Simulation summary

We ran HSE06 on r2SCAN geometries on an O atom (bonded to 1 In, 1 Ga and 1 Zn; 3.66 Å from the defect) at an O vacancy holding one H (charge +1; as H on metal; the missing O was bonded to 2 In, 1 Ga and 1 Zn; nearest metals Ga at 1.6 Å, Zn at 2.0 Å, In at 2.2 Å, In at 2.6 Å and Zn at 3.3 Å) in melt-quenched amorphous InGaZnO₄ (quench rate 3 K/ps) (remark: such values missed their lab check; a learned potential made the glass; the sign means little, as η is near 1) and found that its ¹⁷O quadrupolar coupling constant C_Q is 3.70 MHz.